Calculated properties

BaIn4Sn2 (P42/mnm) by DFT-r2SCAN -> In–Sn nearest-neighbor distance 3.04 Å, Ba–Sn nearest-neighbor distance 3.71 Å
Sn4SbP2 (R-3m) by r2SCAN+rVV10 -> Sn–P nearest-neighbor distance 2.71 Å, Sn–Sb nearest-neighbor distance 2.99 Å
Sc2FeB6 (Pbam) by DFT-r2SCAN -> shortest B–B bond length 1.67 Å, Fe–B nearest-neighbor distance 2.19 Å, Sc–B nearest-neighbor distance 2.42 Å
CsKReF6 (P-31c) by DFT-r2SCAN -> Re–F nearest-neighbor distance 1.96 Å, K–F nearest-neighbor distance 2.65 Å, Cs–F nearest-neighbor distance 3.01 Å
Tm3SbO7 (Cmcm) by DFT-r2SCAN -> Sb–O nearest-neighbor distance 1.96 Å, Tm–O nearest-neighbor distance 2.16 Å
KPbInCl4 (I4mm) by r2SCAN+rVV10 -> In–Cl nearest-neighbor distance 2.59 Å, Pb–Cl nearest-neighbor distance 2.77 Å, K–Cl nearest-neighbor distance 3.03 Å
Ti6NbNi5 (Cmmm) by DFT-r2SCAN -> Ti–Ni nearest-neighbor distance 2.56 Å, Ti–Nb nearest-neighbor distance 2.66 Å
perovskite NdGaO3 by DFT-r2SCAN -> Ga–O nearest-neighbor distance 1.98 Å, Nd–O nearest-neighbor distance 2.36 Å
VC10N2H8F3 (I222) by r2SCAN+rVV10 -> H–C nearest-neighbor distance 1.08 Å, N–C nearest-neighbor distance 1.34 Å, shortest C–C bond length 1.38 Å, V–F nearest-neighbor distance 1.86 Å
Mn2TaSe4 (P-1) by DFT-r2SCAN -> Mn–Se nearest-neighbor distance 2.51 Å, Ta–Se nearest-neighbor distance 2.54 Å
C22H20CoN6O10 (P-1) by r2SCAN+rVV10 -> O–H nearest-neighbor distance 0.98 Å, C–H nearest-neighbor distance 1.08 Å, N–H nearest-neighbor distance 1.08 Å, C–O nearest-neighbor distance 1.22 Å, C–N nearest-neighbor distance 1.32 Å, shortest C–C bond length 1.35 Å
C15H9BrCl2O (P-1) by r2SCAN+rVV10 -> C–H nearest-neighbor distance 1.08 Å, C–O nearest-neighbor distance 1.23 Å, shortest C–C bond length 1.35 Å, C–Cl nearest-neighbor distance 1.72 Å, C–Br nearest-neighbor distance 1.89 Å
Mg3In13 (Amm2) by DFT-r2SCAN -> shortest In–In bond length 3.17 Å, Mg–In nearest-neighbor distance 3.19 Å
Fr2KLaI6 (Fm-3m) by r2SCAN+rVV10 -> La–I nearest-neighbor distance 3.12 Å, K–I nearest-neighbor distance 3.27 Å, Fr–I nearest-neighbor distance 4.52 Å
Mg3RhPd2 (P4/mmm) by DFT-r2SCAN -> Mg–Rh nearest-neighbor distance 2.67 Å, Mg–Pd nearest-neighbor distance 2.72 Å
Zr6MnCu (I4/mmm) by DFT-r2SCAN -> Zr–Cu nearest-neighbor distance 2.85 Å, Zr–Mn nearest-neighbor distance 2.85 Å, shortest Zr–Zr bond length 3.13 Å